According to DFT (PBEsol), wolframite-type NbGaO4 has a static relative permittivity of 26.
According to DFT (PBEsol), Rh2As2TeSe in P2_1, No. 4 (remark: doubtful) has a static relative permittivity of 30.
At the DFT (PBEsol) level, AgBO2 in C2/c, No. 15 shows a static relative permittivity of 7.
According to DFT (PBEsol), Pb2Li2S3 in C2/m, No. 12 (remark: doubtful) has a static relative permittivity of 38.
At the DFT (PBEsol) level, NbTaCdO6 in Cm, No. 8 shows a static relative permittivity of 16.
According to DFT (PBEsol), Pd2Ca2TeSeO12 in C2, No. 5 has a static relative permittivity of 11.
At the N12 level, GaAl2AsSb2 in Cm (remark: doubtful) shows a static relative permittivity of 14.
At the DFT (PBEsol) level, SnCdCl6 in R-3, No. 148 shows a static relative permittivity of 11.
At the r2SCAN+D3(BJ) level, wolframite-type TaGaO4 shows a static relative permittivity of 21.
According to DFT (PBEsol), Zr2HfSiO8 in I-4 has a static relative permittivity of 22.
According to DFT (PBEsol), Na6TeSeH2 in Fm-3m, No. 225 has a static relative permittivity of 15.
According to DFT (PBEsol), AgCuAs2O4 in P1, No. 1 has a static relative permittivity of 9.